According to PBEsol, C1 Mo1 Ti1 (Cm, no. 8) has a V/N of 12.3 Å³ per atom. According to HISS, Ca2Cu2SbAs (P-6m2) (remark: doubtful) has a calculated bandgap energy of 0.63 eV. According to HSE06, Al3 Ca1 Cu1 Ge2 La2 (Amm2, no. 38) has a DOS near E<sub>F</sub> (about ±0.2 eV) of 0.383 states/eV per atom. According to r²SCAN, Ta4SiC2As (P-6m2) has a 300 K lattice-scattering resistivity in the basal plane of 20.72 uOhm cm, a c-axis electron-phonon resistivity at 300 K of 16.25 uOhm cm, an electron-phonon coupling strength λ of 0.319 and an electron mean free path (EMFP) at 300 K of 10.62 nm.